DFT results

HSE06-D3//r²SCAN+rVV10 run on TiBr4 on clean anatase TiO2(101), molecular adsorbate, areal density 0.86 nm⁻² (remark: not checked against measurements) finished: Ead (negative values indicate attraction to the surface) = -2.23 eV
rev-vdW-DF2 run on SiH3OH on Mo(321) (remark: this method missed its lab check; some starts fell apart, so it may be short-lived) finished: adsorption energy, with more negative values meaning stronger binding = -2.40 eV, ΔEf (vs. H2O(g), SiH4(g), H2(g)) = -3.04 eV
r²SCAN+rVV10 run on H2S(ads) on clean Au(111), molecular adsorbate, areal density 0.86 nm⁻² (remark: this method missed its lab check; the real surface's reconstruction is left out) finished: Ead (negative values indicate attraction to the surface) = -0.52 eV
rev-vdW-DF2//r²SCAN+rVV10 run on HCOOH adsorbed on bare Si(100), with buckled dimers (p(2×2)), coverage 0.85 per nm², intact (remark: the same calculation in r2SCAN+rVV10 missed its lab check; at best metastable, as a reacted form is lower in r2SCAN+rVV10) finished: Ead (negative values indicate attraction to the surface) = -1.41 eV